KLaIrO4 (I4mm), -0.75% biaxial strain in the (110) plane
functional: GGA-PBEsol
strain normal to the (110) plane: 0.725 %

CeB3C3 (R3m), +3% biaxial strain in the (0001) plane, other dimensions held
functional: GGA-PBEsol
remark: doubtful
density of states within about 0.2 eV of the Fermi level: 0.627 states/eV per atom
spin polarisation near the Fermi level: 53.63 %
largest spin moment on one atom: 0.361 μB